First-principles data

Within r2SCAN+rVV10, 4H-SiC(0001) with a full H monolayer on the surface Si atoms, after 1.0 nm⁻² of the H have been replaced by I (surface area of 0.98 nm² per cell) (remark: on the hexagonally stacked one of this polytype's two terraces; this method missed its lab check on level shifts) is found to have an E$_v$ of the slab's upper half relative to E$_{vac}$ of -6.51 eV and a LUMO energy of the top half of the slab with respect to the vacuum level of -3.44 eV.
Si(111):H, one H on each top Si atom, after substituting Br for 5.2 H per nm² (surface area of 1.15 nm² per cell) was studied in r2SCAN+rVV10 (remark: this method missed its lab check on level shifts), where its E$_v$ of the slab's upper half relative to E$_{vac}$ equals -5.61 eV and its LUMO energy of the top half of the slab with respect to the vacuum level equals -4.35 eV.
Within r2SCAN+rVV10, β-Si$_3$N$_4$(0001) (6.0 OH/nm², 6.0 NH/nm²) after uptake of 0.7 HCl/nm² (surface area of 1.50 nm² per cell) (remark: the starting surface has a lower form) is found to have an E$_v$ of the slab's upper half relative to E$_{vac}$ of -7.14 eV and a LUMO energy of the top half of the slab with respect to the vacuum level of -1.75 eV.
Within r2SCAN+rVV10, Ge(100)(2×1)-H (one H atop each dimer atom) with 4.7 Cl per nm² substituted for H (surface area of 1.28 nm² per cell) (remark: this method missed its lab check on level shifts) is found to have an E$_v$ of the slab's upper half relative to E$_{vac}$ of -6.19 eV and a LUMO energy of the top half of the slab with respect to the vacuum level of -4.81 eV.